Simulation summary

[DD-PBE0 on HSE06 geometries] MgO (Fm-3m), F on O's site next to a vacancy of Mg, charge +1, spin 1, about Cs symmetry, nucleus: Mg with 6 O at 2.00 to 2.24 Å, 4.8 Å from the atom with the most spin (remark: HSE06, which gave the structure, may spread the hole too far; the isotropic part lacks core polarization): isotropic ²⁵Mg hyperfine coupling a = 2.77 MHz, axial ²⁵Mg hyperfine coupling b (A∥ = a + 2b) = -0.44 MHz